Calculated properties

DFT-PBEsol run on low-cristobalite SiO2(101) (single-silanol coverage: 4.9 nm⁻²), band of the antisymmetric Hf-N stretch of N bonded to two C and Hf (mixed with the rock of CH3 bonded to N; symmetric N-C stretch of CH3 bonded to N; one mode per cell) at the reacting site after the step Mg-O-H* + Hf(NMe2)4 → Mg-O-Hf(NMe2)3* + HNMe2 (earlier: MgCp2 binds at O-H and loses Cp as CpH, then H2O replaces the grafted group's Cp with OH, releasing CpH), cell covering 1.6 square nanometres (remark: such values missed their lab check in r2SCAN+rVV10; the product may have lower forms) finished: ω_harm = 528 cm^-1